amorphous In-Ga-Zn-O (In:Ga:Zn = 1:4:1), In atom (neighbours O at 2.10, 2.13, 2.14, 2.15 and 2.18 Å; nearest metal Ga at 2.98 Å; 7.6 Å from the defect) at an O vacancy holding one H (charge 0; as H on metal; the missing O was bonded to 1 In, 1 Ga and 2 Zn; nearest metals Zn at 1.7 Å, Zn at 1.9 Å, Ga at 2.2 Å, In at 2.4 Å and Ga at 3.5 Å) | HSE06 on r2SCAN geometries (remark: not checked against measurements; a learned potential made the glass; this method's Ga and In couplings were 30 to 70% too small in two measured radicals; the isotropic part lacks core polarization; this form is never the stable one in HSE06) | ¹¹⁵In hyperfine tensor average (Axx + Ayy + Azz)/3 70.9 MHz | principal hyperfine parameter Aii of ¹¹⁵In (smallest in magnitude) 68.2 MHz | A_mid(¹¹⁵In) (hyperfine principal value of intermediate magnitude) 68.7 MHz | ¹¹⁵In HFCC (largest-magnitude principal component) 75.9 MHz
amorphous InGaZnO4, In atom (neighbours O at 2.05, 2.10, 2.11, 2.25, 2.33 and 2.64 Å; nearest metal Zn at 3.12 Å; 3.57 Å from the defect) at interstitial H (charge 0; as H on metal; nearest metals Zn at 1.7 Å, Zn at 2.7 Å, Zn at 2.8 Å, Ga at 2.9 Å and Zn at 3.0 Å) | LAK on r2SCAN geometries (remark: a learned potential made the glass; the isotropic part lacks core polarization; this form is never the stable one in HSE06) | ¹¹⁵In hyperfine tensor average (Axx + Ayy + Azz)/3 -27.6 MHz | principal hyperfine parameter Aii of ¹¹⁵In (smallest in magnitude) -27.4 MHz | A_mid(¹¹⁵In) (hyperfine principal value of intermediate magnitude) -27.5 MHz | ¹¹⁵In HFCC (largest-magnitude principal component) -28.0 MHz